Calculations on a (001) SrTiO₃/SrZrO₃ perovskite SL (3 and 1 cation planes in turn, stress-free, space group Pc, pseudocubic axes a ≤ b) with r2SCAN+rVV10 (remark: not checked against measurements; the cell is polar, so this may be a frozen ferroelectric's response; its symmetry isn't settled; omits the quantum motion that keeps real SrTiO3 non-polar) yield an ionic polarisation using formal charges of 13.9 μC/cm2. With PBEsol ΔSCF on r2SCAN+rVV10 geometries, we obtain for a surface Zr atom (bonded to 6 O; 0.9 Å below the adsorbate-free surface's top heavy atom) beside reacted EtOH (split into C2H5O (on Zr) and H (on O)) on bare m-ZrO₂(001) surface (coverage 0.93 per nm²) (remark: its lab check passed, but had no case like this; the surface is metastable, as it has a lower form; other products may be lower; less sure for a transition metal in a compound) a Zr 3d5/2 chemical shift referenced to the substrate's own Zr 3d5/2 line of 0.12 eV. Calculations on a C atom (in C13H17O4Zr; bonded to 3 H and O) of the adsorbed product of the step O-Zr(MeCp)2(OMe)* + O3 → O-Zr(MeCp)(OMe)(MeCpO3)* (earlier: Zr(MeCp)2Me(OMe) binds at O-H and loses Me as CH4) on α-cristobalite SiO₂ (101) with silanol number α_OH = 4.9 nm⁻² (single silanols) (coverage 0.61 per nm²) with PBEsol ΔSCF on r2SCAN+rVV10 geometries (remark: not checked against measurements; the product may have lower forms) yield a core-level C 1s binding-energy shift (relative to C bonded to 3 H and O in gaseous Zr(MeCp)2Me(OMe)) of 0.61 eV. With LAK on r2SCAN geometries, we obtain for the metal atom (of those within 4 Å) whose 1s level changes most at interstitial H (charge +1) in amorphous In-Ga-Zn oxide (In:Ga:Zn = 3:2:1) (remark: such values missed their lab check; a learned potential made the glass; some sites include a lasting rearrangement of the glass) an average magnitude of C_Q(⁶⁷Zn) over 4 such Zn sites of 34.1 MHz, a smallest absolute ⁶⁷Zn quadrupole coupling constant C_Q among 4 sites occupied by Zn of 11.6 MHz, an unsigned ⁶⁷Zn QCC (C_Q), max. over 4 Zn sites of 54.7 MHz, a SD (1σ) of abs(C_Q) for ⁶⁷Zn over 4 Zn sites of 20.4 MHz, a magnitude of the ⁷¹Ga quadrupole coupling constant C_Q, averaged over 16 sites where the metal is Ga of 19.3 MHz and a lowest absolute value of e²qQ/h (C_Q) for ⁷¹Ga among 16 such sites occupied by gallium of 12.4 MHz. Calculations on Pd diffusion along the Σ11 symmetric tilt grain boundary of fcc Rh with boundary plane (113) and tilt axis [1-10] with r2SCAN (remark: this method missed its lab check) yield a migration energy of the Pd–vacancy pair on Rh sites along [1-10] of 1.00 eV and a migration energy of the Pd–vacancy pair on Rh sites along [33-2] of 1.91 eV. Calculations on Ni substituting for Ti at the (113) twin boundary in C54 TiSi2 (most stable site, one solute atom per 0.72 nm², with a the shortest axis and c the longest) with r2SCAN yield a nearest Si neighbour distance from the Ni solute of 2.30 Å, a nearest Ti neighbour distance from the Ni solute of 3.04 Å, a Ni solute charge from Bader analysis of -0.50 e and a Ni solute Voronoi volume of 13.4 Å3. Calculations on tetragonal (P42/nmc) HfO2 with Sc on 6.25% of the cation sites and W on 3.12% of the cation sites (stress-free, one quasi-random Hf29Sc2WO64 cell) with HSE06 on r2SCAN+rVV10 geometries (remark: not checked against measurements) yield a computed energy gap (counting any defect levels) of 4.25 eV. Calculations on the aqueous-phase reaction of HF with the cyclic silicon nitride cluster SiF₂NH(SiH₂NH)₃ that breaks the Si–N bond of SiF₂-NH (3 further explicit waters, etchant at 1 mol/L, associative path) with ωB97M-V/C-PCM//B3LYP-D4 (remark: this method missed its lab check) yield a reactant-complex free energy at 25 °C, referenced to the free reactants of 34.0 kJ mol⁻¹, a ΔG at 25 °C from the separated reactants to the first transition state (Si–F bond formation with hydrogen transfer) of 46.2 kJ mol⁻¹, a relative Gibbs energy of intermediate 1 (adduct, 25 °C, separated reactants = 0) of 2.4 kJ mol⁻¹, a G(TS2) − G(separated reactants) for H transfer at 25 °C of 20.5 kJ mol⁻¹, a Gibbs energy ΔG of the 2nd intermediate (addition complex) relative to the infinitely separated reactants at 25 °C of -10.2 kJ mol⁻¹ and a relative Gibbs energy of the third transition state (Si-O bond formation, 25 °C, separated reactants = 0) of 14.9 kJ mol⁻¹. With collision-limit rate theory on ωB97M-V//ωB97X-D3(BJ), we obtain for the gas-phase proton-transfer reaction Hf(NH₂)₂I₂ + NH₃ → Hf(NH₂)₃I + HI (remark: this method missed its lab check on rates; no saddle was found, and the real rate may be far lower; a second search found a slower path, over a saddle) a log10 of the upper-bound bimolecular rate constant in cm³/(molecule·s) at 100 °C (high-pressure limit) of -20.0, a log10 of the upper-bound bimolecular rate constant in cm³/(molecule·s) at 200 °C (high-pressure limit) of -17.7, a log10 of the upper-bound bimolecular rate constant in cm³/(molecule·s) at 300 °C (high-pressure limit) of -16.1 and a log10 of the upper-bound bimolecular rate constant in cm³/(molecule·s) at 400 °C (high-pressure limit) of -15.0. Calculations on an O atom (bonded to N, and to W of the surface) of intact adsorbed N2O on clean W(110) (coverage 0.88 per nm²) with r2SCAN+rVV10 (remark: at best metastable, as a reacted form is lower) yield a bond length d(O-N) of 1.44 Å, a r(O_ads–W_surf) of 2.01 Å and a height above the topmost non-hydrogen atom of the adsorbate-free surface of 2.0 Å. With harmonic transition-state theory on optB88-vdW//rev-vdW-DF2, we obtain for the reaction N2H4* → 2 NH2* on Mo(110) precovered with 1.7 C6H6 per nm² (1.75 nm² cell) (remark: the same calculation in rev-vdW-DF2 missed its lab check on clean surfaces' barriers; any barrier to entering the layer is left out) a log10(reaction probability per collision from the gas) at 300 °C, site blocking by the layer ignored of 0.0. With LAK on r2SCAN geometries, we obtain for an O atom (bonded to 1 In and 2 Ga; 3.44 Å from the defect) at interstitial H (charge -1; as a hydroxyl; nearest metals Ga at 2.4 Å, Ga at 2.5 Å, Ga at 2.5 Å, In at 2.9 Å and Ga at 3.2 Å) in amorphous indium gallium oxide with an atomic In:Ga ratio of 1:2 (remark: such values missed their lab check; a learned potential made the glass; metals trap two of the electrons, and in HSE06 such forms are almost never as stable as charge +1) a C_Q(¹⁷O) of 5.80 MHz.